Simulation summary

LiAg2Ge (Fm-3m) by DFT-PBEsol -> K0 81 GPa
WSSe (P-3m1), -1.2% uniaxial strain along [1-100] by PET-MAD-S 1.6+D3(BJ) (machine-learned potential) -> volume per atom 19.2 Å^3/atom
Nd2CuO4 (neodymium cuprate) (I4/mmm), -1.5% uniaxial strain parallel to [001] by MACE-MPA-0 (machine-learned potential) -> E_strained − E_unstrained 1.902 meV per atom, uniaxial tensile stress (negative in compression) -2.934 GPa
La2Mn2SiO7 (P21212) by DFT-r2SCAN -> magnetic moment 0.00 μB/atom
Ge4N4OS (Cm) by DFT (LDA) -> reciprocal of the direction-averaged inverse hole effective mass 2.181 m_0
GaAl6P7 (Cm), (010)-plane biaxial strain: -1% by DFT-PBEsol -> me* 0.32 m_0
Ga2AlP2Sb (Imm2) by PET-MAD-S 1.6 (machine-learned potential) -> volume per atom 23.0 Å^3/atom
ordered Sn0.5Si0.5O2 (P2), +3% uniaxial strain parallel to [100] by DFT-r2SCAN -> me* 0.47 m_0